Relaxed structures from a DFT study of W on Ga's site in GaAl7N8 (Cm)

They can include metastable forms and reference structures, such as a clean host or a free molecule. Learned potentials proposed many of the starting structures, and made any amorphous part.

A periodic cell (Al28Ga3N32W, charge -3), relaxed in r2SCAN with forces of up to 0.41 eV/Å left:
64
Lattice="-5.0094 -6.2314 -5.3961 5.0094 -6.2314 5.3961 -5.0098 -6.2314 5.3975" pbc="T T T"
Al -4.99 -7.739 -2.766
Al -7.514 -9.38 -1.792
N -4.378 -9.323 -1.843
Al -2.492 -9.324 -1.816
N -4.412 -6.23 -1.761
Al -2.509 -6.23 -1.795
Al -2.492 -3.136 -1.816
N -6.717 -12.461 0.006
N -6.927 -9.366 -0.022
Ga -4.996 -9.306 0.002
N -1.931 -9.274 -0.002
N -1.958 -6.23 0.007
N -1.932 -3.186 -0.002
Al -7.436 -10.948 0.894
Al -2.492 -10.818 0.94
N 0.603 -7.851 0.861
Al -2.522 -7.761 0.934
Al -2.522 -4.698 0.934
N 0.603 -4.608 0.86
N -4.395 -10.855 0.964
N 0.764 -10.853 0.959
N -4.411 -7.738 0.968
N 0.764 -1.607 0.959
Al 0.02 -10.952 2.63
N -1.901 -14.053 2.75
N -6.868 -13.996 2.724
Al -4.989 -14.041 2.723
N -6.868 -10.926 2.724
Al -4.989 -10.882 2.723
N -1.901 -10.869 2.75
N -1.844 -7.803 2.692
Al 0.036 -7.82 2.654
N -1.845 -4.657 2.692
Al 0.036 -4.64 2.654
Al -5.025 -7.714 2.836
N -4.368 -12.461 3.549
N -4.19 -6.23 3.521
N 0.598 -6.23 3.479
Al 2.528 -6.23 3.474
N -4.399 -15.586 3.6
Al -2.477 -12.461 3.585
N 0.631 -9.368 3.553
N -4.399 -9.336 3.6
Al -2.505 -9.31 3.605
Al -2.383 -6.23 3.632
Al -5.018 -15.723 5.386
Ga -5.013 -12.461 5.391
N -1.914 -12.461 5.391
Al -0.002 -12.461 5.434
Ga 0.014 -9.385 5.398
N -1.918 -9.324 5.374
Al -5.018 -9.2 5.386
Al 0.259 -6.23 5.386
N 2.485 -6.23 5.383
W 4.382 -6.229 5.365
Al -2.52 -14.056 6.246
Al -2.52 -10.866 6.246
Al 2.517 -7.873 6.337
Al -2.427 -7.743 6.291
N 0.598 -10.953 6.364
N 0.614 -7.836 6.36
N -1.936 -14.072 8.013
N -1.936 -10.85 8.013
Al -0.015 -10.977 8.233
